Simulation summary

HSE06 gives O vacancy with added N near the amorphous SiO2/amorphous InGaZnO4 interface (at a depth of 5.6 Å in amorphous SiO2 from interface 1) (remark: one site in one model; the passivant doesn't stay bonded at the defect; its depth differs with its charge) a spin-only total magnetic moment of the supercell, charge state +5 of 0.00 μB, a shortest bond length of the N atom, to O, charge state +5 of 1.063 Å and an IAO charge on the nitrogen atom (q = +5) of 0.56 e.
HSE06 gives N_O defect near the interface between amorphous Al2O3 and the amorphous InGa3Zn2O8 beneath it (interface 1, depth 0.7 Å into a-Al2O3, 3 aluminum neighbors) (remark: one site in one model) a spin-only total magnetic moment of the supercell, charge state +5 of 0.00 μB, a shortest bond length of the N atom, to O, charge state +5 of 1.180 Å and an IAO charge on the nitrogen atom (q = +5) of 0.38 e.